| Crystal | System | Theory | Remark | Stable charge q for EV ≤ EF ≤ EC of Si [e] |
|---|---|---|---|---|
| Si vacancy near the interface in a HfO2/SiO2/Si(110) stack | 0.8 Å into the Si from interface 1, the upper (110) face of Si against SiO2, at a site bonded to 1 O + 3 Si | TASK | one site in one model; shallow levels aren't counted; includes a wider rearrangement of the stack | 0.00 |
| an O vacancy near the interface of SiO2 on Si(001) (model 3) | 0.3 Å into the Si from interface 1 | HISS | one site in one model; shallow levels aren't counted | 0.00 |
| an O vacancy near the interface of Hf0.5Zr0.5O2/SiO2 on Si(001) | 0.2 Å into the Si from interface 4, the lower (001) face of Si against SiO2, at a site bonded to 2 Si | HISS | one site in one model; shallow levels aren't counted | 0.00 |
| a regular Si-Si bond with added H and Cl near the interface of Si4O5N2 on Si(001) | 1.0 Å into the Si from interface 1 | TASK | one site in one model; shallow levels aren't counted; the defect moves or rebonds away from this site | 0.00 |